Formula	Space group	Case	Functional	Remark	Result
4H-SiC	P63mc	+3% shear strain between [0001] and [1-100]	PBEsol	-	energy relative to the unstrained cell 4.560 meV/atom; shear stress 4.658 GPa
K3P	P63/mmc	+3.6% biaxial strain in the (0001) plane	vdW-DF-cx	-	energy relative to the unstrained cell 10.51 meV/atom; mean in-plane stress, positive in tension 1.252 GPa
spinel CdIn2O4	Fd-3m	-1% uniaxial strain along [001]	PBEsol	-	energy relative to the unstrained cell 0.355 meV/atom; uniaxial stress, positive in tension -0.812 GPa
TiSiC2	P-4m2	+2% uniaxial strain along [001]	MACE-MPA-0 (machine-learned potential)	-	energy relative to the unstrained cell 1.771 meV/atom; uniaxial stress, positive in tension 2.311 GPa
CaZn7O8	P3m1	+2.25% biaxial strain in the (10-10) plane	PBEsol	-	energy relative to the unstrained cell 6.080 meV/atom; mean in-plane stress, positive in tension 3.539 GPa
WMo2STe3Se2	Cm	-1.5% biaxial strain in the (001) plane	BEEF-vdW	-	energy relative to the unstrained cell 5.933 meV/atom; mean in-plane stress, positive in tension -2.516 GPa
La6MnZnN2	I4/mmm	+2.4% biaxial strain in the (110) plane	MACE-MPA-0 (machine-learned potential)	-	energy relative to the unstrained cell 7.267 meV/atom; mean in-plane stress, positive in tension 1.934 GPa
CuGaCl4	I-4	-2% biaxial strain in the (001) plane	MACE-MPA-0 (machine-learned potential)	doubtful: it relaxed to a cell whose proportions differ from the given one's by over 8%	energy relative to the unstrained cell 0.539 meV/atom; mean in-plane stress, positive in tension -0.152 GPa
hexagonal BaBr2	-	+1.5% uniaxial strain along [1-100]	r²SCAN	-	energy relative to the unstrained cell 0.735 meV/atom; uniaxial stress, positive in tension 0.459 GPa
Mg3Zn2Te5	I-4m2	+2.25% uniaxial strain along [001]	PET-OMAD-S (machine-learned potential)	-	energy relative to the unstrained cell 1.389 meV/atom; uniaxial stress, positive in tension 0.660 GPa
Cd2SeTe	P-4m2	-1.5% uniaxial strain along [001]	LDA	-	energy relative to the unstrained cell 0.549 meV/atom; uniaxial stress, positive in tension -0.381 GPa
B2NP	P-4m2	+2% biaxial strain in the (001) plane, other dimensions held	GFN1-xTB (tight binding)	-	energy relative to the unstrained cell 11.84 meV/atom; mean in-plane stress, positive in tension 10.23 GPa
zinc-blende GaAs	-	+4.5% uniaxial strain along [001]	PET-OMat-S (machine-learned potential)	-	energy relative to the unstrained cell 11.36 meV/atom; uniaxial stress, positive in tension 3.447 GPa
Ti3Si4C7	R3m	-1% biaxial strain in the (10-10) plane	r²SCAN	-	energy relative to the unstrained cell 3.181 meV/atom; mean in-plane stress, positive in tension -4.497 GPa
marcasite-type RuAs2	Pnnm	+1% uniaxial strain along [001]	PBEsol	-	energy relative to the unstrained cell 1.165 meV/atom; uniaxial stress, positive in tension 2.334 GPa
CaCuTeF	P4/nmm	+1.5% biaxial strain in the (001) plane, other dimensions held	LAK	-	energy relative to the unstrained cell 2.560 meV/atom; mean in-plane stress, positive in tension 1.780 GPa